CdAsP in I212121, #24 was studied in DFT-r2SCAN, where its square root of the a-axis mean-square displacement of Cd at 298 K equals 0.102 angstrom, its rms displacement u_rms of Cd along [010] at T = 298 K equals 0.134 angstrom, its u_rms,∥c(Cd, 298 K) equals 0.133 angstrom, its square root of the a-axis mean-square displacement of As at 298 K equals 0.091 angstrom, its rms displacement u_rms of As along [010] at T = 298 K equals 0.095 angstrom and its u_rms,∥c(As, 298 K) equals 0.096 angstrom.